Computed values

r2SCAN gives a complex of silicon-site boron and silicon-site magnesium in alpha-quartz silica (P3221) (charge 0, C1 symmetry, atom: the defect's B, with 3 O as neighbours) a highest single-atom vibrational wavenumber with all other atoms frozen of 1158 cm⁻¹, an Einstein-oscillator wavenumber ν̃_E for one atom vibrating along its second-stiffest axis in an otherwise rigid lattice of 1095 cm⁻¹ and an Einstein wavenumber along the softest principal axis (all other atoms fixed) of 600 cm⁻¹.
r2SCAN gives Si on Hf's site next to Si on Hf's site in monoclinic HfO2 (P21/c) (charge 0, C1 symmetry, atom: the defect's Si with the shorter distance to its nearest O, with 4 O as neighbours) a highest single-atom vibrational wavenumber with all other atoms frozen of 628 cm⁻¹, an Einstein-oscillator wavenumber ν̃_E for one atom vibrating along its second-stiffest axis in an otherwise rigid lattice of 616 cm⁻¹ and an Einstein wavenumber along the softest principal axis (all other atoms fixed) of 509 cm⁻¹.
r2SCAN predicts that interstitial H next to interstitial O in diamond cubic Si (Fd-3m) (charge +1, Cs symmetry, atom: the defect's H, with 2 Si as neighbours) has a highest single-atom vibrational wavenumber with all other atoms frozen of 1935 cm⁻¹, an Einstein-oscillator wavenumber ν̃_E for one atom vibrating along its second-stiffest axis in an otherwise rigid lattice of 1054 cm⁻¹ and an Einstein wavenumber along the softest principal axis (all other atoms fixed) of 437 cm⁻¹.
RPBE at r²SCAN's lattice gives P on Si's site in 4H-SiC (P63mc) (4H polytype, charge +1, C3v symmetry, atom: the defect's P, with 4 C as neighbours) a highest single-atom vibrational wavenumber with all other atoms frozen of 513 cm⁻¹.